Simulation summary

4H-ZnS, -0.5% equibiaxial strain in (11-20)
functional: v2-sregTM
onset of strong absorption (10 per μm): 3.835 eV
reflectance at 589 nm: 19.94 %
refractive index at 589 nm: 2.614
extinction coefficient at 589 nm: 0.000
refractive index at 193 nm: 2.452
extinction coefficient at 193 nm: 2.159
expt.: unstrained ZnS (zincblende, F-43m): refractive index 2.25 (at 10600 nm)

cubic ZrRuFeSn [F-43m]
functional: SevenNet-l3i5 (machine-learned potential)
volume: 16 Å³ per atom

monoclinic Hf3Zr2N4 [C2/m]
functional: MACE-MPA-0 (machine-learned potential)
bulk modulus: 209 GPa

trigonal Co4NiCu5 [P3m1]
functional: DFT-r2SCAN
magnetic moment: 0.8 μB per atom

Cs2NiBrCl5 [I4mm], +2.4% biaxial strain in the (001) plane, other dimensions held
functional: DFT-r2SCAN
remark: doubtful
electron effective mass: 1.21 electron masses

hexagonal YSn3N4 [P6_3/mmc]
functional: PET-OMAD-S (machine-learned potential)
volume: 14 Å³ per atom

YPd2Al3 [P6/mmm]
functional: DFT-HSE06
remark: without LO-TO splitting
highest zone-center phonon: 444 cm⁻¹

tetragonal Sn5SSe3Te [I4mm], uniaxial strain ∥ [001]: +2%, transverse dimensions constant
functional: DFT-HSE06
mean distance to the nearest neighbour: 2.826 Å
shortest distance from Te to its first shell of neighbours: 3.062 Å
longest distance from Te to its first shell of neighbours: 3.455 Å

scheelite-type YVO4, under uniaxial strain of -4.5% in the [001] direction
functional: DFT-HSE06
theoretical smallest direct gap: 4.462 eV
energy relative to the unstrained cell: 13.90 meV/atom
uniaxial stress, positive in tension: -8.435 GPa
expt.: unstrained YVO4 (I41/amd): band gap 3.7 eV (host lattice of activated phosphor)

Nb5In11 [P4mm]
functional: MACE-MPA-0 (machine-learned potential)
shear modulus (Hill average): 26.99 GPa
Young's modulus (Hill average): 74.07 GPa
elastic constant C11: 127.2 GPa
elastic constant C12: 108.0 GPa
elastic constant C13: 71.65 GPa
elastic constant C33: 121.6 GPa

rhombohedral Ca3Ni7SiGe [R-3m], R-3m ordering, 100% unlike pairs
functional: PET-OMat-S (machine-learned potential)
bulk modulus: 96 GPa

cubic Tl2SnCl6 [Fm-3m], under biaxial strain of +1.5% in the (001) plane, other dimensions fixed
functional: DFT (LDA)
electron effective mass: 0.38 electron masses

rhombohedral CaRhBr6 [R-3]
functional: DFT-PBEsol
volume: 27 Å³ per atom

B3Al4As6Bi [Imm2]
functional: DFT-PBEsol
formation energy: 0.0 eV per atom

wurtzite BP
functional: mBEEF
electron effective mass: 0.35 electron masses
expt.: BP (zincblende, F-43m): electron mass 0.67 m_e (300 K)

hexagonal CsZnP [P-6m2], under uniaxial strain of -0.8% in the [1-100] direction
functional: PBEsol+D3(BJ)
hole mass (harmonic mean over directions): 0.269 m_e
energy relative to the unstrained cell: 0.515 meV/atom
uniaxial stress, positive in tension: -0.774 GPa